Calculated properties

NiSi in contact with InP(110) by r²SCAN with HSE06 band edges (remark: this method failed a lab check: a barrier's change between two contacts on one III–V crystal; this method failed a lab check: a barrier's change between two nitrides or other such compounds on Si or Ge) => barrier height ΦBn 0.239 eV, barrier height ΦBp 1.10 eV
MgBe2N2(0001) covered by TlAgTe(101) by r²SCAN+rVV10 with HSE06 band edges => VBO (film relative to the substrate) 0.940 eV, CBO (film relative to the substrate) -3.61 eV
Fm-3m LaMg3(100) on Cmcm SnSe(010) by r²SCAN+rVV10 (remark: this method failed a lab check: work of separation) => work of separation 1.24 J/m²
1L-ZrS2/Rh(110) interface by r²SCAN+rVV10 (remark: the sheet didn't stay whole) => work of separation without relaxation 2.30 J/m², monolayer–substrate separation 1.78 Å, contact work function 4.48 eV, vacuum level with the sheet relative to that without it 0.829 eV